Simulation summary

r²SCAN+rVV10 gives C₁₆H₁₂F₃NO₄S (space group P1̄, No. 2) a S quadrupolar coupling magnitude of 13.3 MHz and a highest nuclear quadrupole resonance frequency of sulfur of 6.68 MHz.
r2SCAN predicts that Pr2MgGe2 (space group P4/mbm) has a plasma frequency of 2.47 eV, a v_F,rms of 4.11 ×10⁵ m/s, a figure of merit ρ_0λ of 34.7 ×10⁻¹⁶ Ω m², a lowest plasma frequency ω_p of 2.24 eV, a highest plasma frequency ω_p in any direction of 2.88 eV and an electrical resistivity times electron mean free path (ρ·λ) for transport along the best axis of 26.6 ×10⁻¹⁶ Ω m².
r²SCAN+U+rVV10 predicts that Rb₂Cu₂Cl₅ (space group Ima2, No. 46) has an electronic DOS at the Fermi energy of 0.26 per eV per atom.
r2SCAN predicts that Ag3Bi3NpS8 (space group R-3m) has a shortest Np–S bond length of 2.72 Å, a shortest Ag–S bond length of 2.77 Å and a shortest Bi–S bond length of 2.83 Å.